DFT results

[r2SCAN+rVV10] hydroxylated (-111) surface of monoclinic HfO2 with terminal and bridging OH coverages of 2.3 and 2.3 nm⁻², respectively, reaction O-H* + RuO4 → O-RuO3(OH)*, A = 1.31 nm² per cell (remark: the reference surface relaxed to a lower form; the surface rearranged as it relaxed): dTS(H–O) of the bond formed in the reaction = 1.24 Å, dTS(Ru–O) of the bond formed in the reaction = 2.02 Å, O–H separation at the saddle point for the bond that breaks = 1.21 Å, lower limit on the imaginary-mode wavenumber at the TS = 1385 cm-1, zero-point vibrational energy (ZPVE) correction to the transition-state energy vs separated reactants = -0.08 eV